DFT results

bare C54-TiSi2(001) slab, reaction Mo(cht)(CO)3 → Mo(cht)(CO)2* + CO* (Mo(cht)(CO)3 = tricarbonyl(cycloheptatriene)molybdenum), A = 1.57 nm², P = 10 Pa by transition-state theory on rev-vdW-DF2//r²SCAN+rVV10 (remark: this method missed its lab check on sticking probabilities; a lower, reacted state exists; a structure isn't fully relaxed; includes a rearrangement of the surface; its electronic state is in doubt; other bonds change too; the adsorbed molecule has a nearly broken bond; the slab has a lower form) => Arrhenius activation energy Ea with the adsorbed state as initial state, T = 250 °C 0.27 eV, log10 of the rate constant from the adsorbed state in s⁻¹ at 250 °C 10.8, log10 of the forward rate per site in s⁻¹ at 250 °C, ignoring the reverse reaction 4.1
face-centered cubic Au, migration of the N interstitial, path: the lowest for long-range travel by GGA-PBEsol => barrier height for migration 0.68 eV
β-Si3N4 (space group P63/m), O atom occupying a N lattice site (O(N)), nitrogen site having 3 silicon neighbours, mean distance 1.74 Å, excess of spin-up over spin-down worth 1 μB at charge -2 and 0 μB at charge -3, charge -3 relaxed to a metastable form by HSE (remark: it has rearranged away from the named sites; one charge is never the lowest (negative U)) => (2-/3-) triple acceptor level above the valence band 4.97 eV, (2-/3-) triple acceptor level below the conduction band 0.80 eV
an extra Na atom in amorphous La2Si2O7, charge +1, Fermi level at mid-gap, mean over cells' lowest sites by HSE06 on r²SCAN geometries (remark: not checked against measurements; a learned potential made the glass) => solution energy relative to an isolated Na atom -2.86 eV